Crystal & Space group & Method & Result \\
\hline
TaO(PO4) & P4/n & r²SCAN & mean Bader atomic volume of tantalum 9.2 Å³; mean Bader atomic volume of phosphorus 2.6 Å³; mean Bader atomic volume of oxygen 14.3 Å³ \\
AlGa$_{6}$Mg & P4/mmm, no. 123 & r²SCAN & mean Bader atomic volume of magnesium 8.5 Å³; mean Bader atomic volume of gallium 21.9 Å³; mean Bader atomic volume of aluminum 11.8 Å³ \\
Cu$_{6}$Sr$_{3}$P$_{5}$ & Pmmn, no. 59 & r²SCAN & mean Bader atomic volume of strontium 17.2 Å³; mean Bader atomic volume of copper 13.4 Å³; mean Bader atomic volume of phosphorus 22.0 Å³ \\
Ba2UBe2P4 & C2/m & r²SCAN & mean Bader atomic volume of barium 27.1 Å³; mean Bader atomic volume of uranium 20.2 Å³; mean Bader atomic volume of beryllium 2.7 Å³; mean Bader atomic volume of phosphorus 31.1 Å³ \\
SnGaAu$_{2}$Sr & I-4m2, no. 119 & r²SCAN & mean Bader atomic volume of strontium 19.8 Å³; mean Bader atomic volume of gold 28.3 Å³; mean Bader atomic volume of gallium 18.4 Å³; mean Bader atomic volume of tin 22.9 Å³ \\
SnY$_{2}$La & P4/mmm, no. 123 & r²SCAN & mean Bader atomic volume of lanthanum 29.2 Å³; mean Bader atomic volume of yttrium 23.2 Å³; mean Bader atomic volume of tin 43.8 Å³ \\
AlCu$_{3}$Sc$_{2}$ & P6$_{3}$/mmc, no. 194 & r²SCAN & mean Bader atomic volume of scandium 11.7 Å³; mean Bader atomic volume of copper 18.7 Å³; mean Bader atomic volume of aluminum 12.9 Å³ \\
C$_{15}$H$_{16}$N$_{5}$O$_{3}$ & P-1, no. 2 & r2SCAN+rVV10 & mean Bader atomic volume of carbon 9.4 Å³; mean Bader atomic volume of hydrogen 5.7 Å³; mean Bader atomic volume of oxygen 17.2 Å³; mean Bader atomic volume of nitrogen 11.8 Å³ \\
Co$_{9}$Ta$_{2}$La & R-3m, no. 166 & r²SCAN & mean Bader atomic volume of lanthanum 18.2 Å³; mean Bader atomic volume of tantalum 15.0 Å³; mean Bader atomic volume of cobalt 12.6 Å³ \\
La$_{3}$Ge$_{4}$ & Immm, no. 71 & r²SCAN & mean Bader atomic volume of lanthanum 24.8 Å³; mean Bader atomic volume of germanium 26.3 Å³ \\
ordered Zr$_{0.5}$Ti$_{1.5}$Rh$_{3}$ & P2$_{1}$/m, no. 11 & r²SCAN & mean Bader atomic volume of zirconium 13.1 Å³; mean Bader atomic volume of titanium 9.1 Å³; mean Bader atomic volume of rhodium 18.3 Å³ \\
VNbHf$_{2}$Ge$_{2}$ & Immm, no. 71 & r²SCAN & mean Bader atomic volume of hafnium 15.4 Å³; mean Bader atomic volume of niobium 16.6 Å³; mean Bader atomic volume of vanadium 12.2 Å³; mean Bader atomic volume of germanium 22.0 Å³ \\
IrLa$_{4}$AsTe$_{2}$ & P2/m, no. 10 & r2SCAN+rVV10 & mean Bader atomic volume of lanthanum 23.4 Å³; mean Bader atomic volume of iridium 35.3 Å³; mean Bader atomic volume of arsenic 35.3 Å³; mean Bader atomic volume of tellurium 42.7 Å³ \\
WYO$_{4}$Br & P-1, no. 2 & r²SCAN & mean Bader atomic volume of yttrium 13.0 Å³; mean Bader atomic volume of tungsten 11.1 Å³; mean Bader atomic volume of oxygen 16.2 Å³; mean Bader atomic volume of bromine 36.0 Å³ \\
Re$_{2}$KRbO$_{8}$ & C2/m, no. 12 & r²SCAN & mean Bader atomic volume of rubidium 27.9 Å³; mean Bader atomic volume of potassium 19.2 Å³; mean Bader atomic volume of rhenium 11.9 Å³; mean Bader atomic volume of oxygen 19.0 Å³ \\
Zn$_{4}$P$_{6}$S$_{18}$ & C2/m, no. 12 & r2SCAN+rVV10 & mean Bader atomic volume of zinc 13.0 Å³; mean Bader atomic volume of phosphorus 10.5 Å³; mean Bader atomic volume of sulfur 28.4 Å³ \\
AgZnIn & P4/nmm & r²SCAN & mean Bader atomic volume of silver 20.5 Å³; mean Bader atomic volume of zinc 15.2 Å³; mean Bader atomic volume of indium 21.8 Å³ \\
Rb2Ag2ThSe4 & C2/m & r2SCAN+rVV10 & mean Bader atomic volume of rubidium 28.0 Å³; mean Bader atomic volume of silver 20.5 Å³; mean Bader atomic volume of thorium 21.8 Å³; mean Bader atomic volume of selenium 34.6 Å³ \\
Ag$_{2}$Mg$_{3}$Y & P6$_{3}$/mmc, no. 194 & r²SCAN & mean Bader atomic volume of yttrium 18.4 Å³; mean Bader atomic volume of magnesium 8.8 Å³; mean Bader atomic volume of silver 42.1 Å³ \\
C11H8N2 & P-1 & r2SCAN+rVV10 & mean Bader atomic volume of carbon 10.1 Å³; mean Bader atomic volume of hydrogen 6.4 Å³; mean Bader atomic volume of nitrogen 21.8 Å³ \\
CrRb$_{6}$F$_{12}$ & P-1, no. 2 & r²SCAN & mean Bader atomic volume of rubidium 26.6 Å³; mean Bader atomic volume of chromium 6.4 Å³; mean Bader atomic volume of fluorine 17.1 Å³ \\
FeSn3(PO4)6 & R3 & r2SCAN+U & mean Bader atomic volume of iron 7.4 Å³; mean Bader atomic volume of tin 9.3 Å³; mean Bader atomic volume of phosphorus 2.8 Å³; mean Bader atomic volume of oxygen 16.6 Å³ \\
VCo5 & Cmmm & r²SCAN & mean Bader atomic volume of vanadium 9.3 Å³; mean Bader atomic volume of cobalt 11.4 Å³ \\
Cr$_{2}$In$_{3}$Cl$_{7}$ & C2/m, no. 12 & r2SCAN+U+rVV10 & mean Bader atomic volume of indium 29.8 Å³; mean Bader atomic volume of chromium 10.8 Å³; mean Bader atomic volume of chlorine 27.1 Å³ \\